Calculated properties

monoclinic AgSbTe(110) surface (P2<sub>1</sub>/c, No. 14) by r2SCAN+rVV10 => E<sub>vac</sub> − E<sub>VBM</sub> 4.94 eV
MAX-phase Zr<sub>2</sub>GaC by r²SCAN => heat of formation -0.83 eV/atom